Computed values

## pristine monoclinic ZrO$_2$($\bar{1}$11), reaction Zr* + 4 CH3OH(g) → Zr vacancy holding 4 H + Zr(OCH3)4(g) at a top Zr atom (originally bonded to 6 O), surface unit cell of 1.33 nm²
r²SCAN+rVV10 results
remark: this method missed its lab check on which materials etch
overall reaction energy per atom removed: -0.54 eV

## bulk Fe (space group Im-3m), etch reaction Fe(s) + 2 HCl(g) + 2 pyridine(g) → FeCl2(py)2(g) + H2(g) (py = pyridine)
RPBE//r²SCAN+rVV10 results
remark: only r2SCAN+rVV10 has a lab check's verdict
overall reaction energy per atom removed: -1.20 eV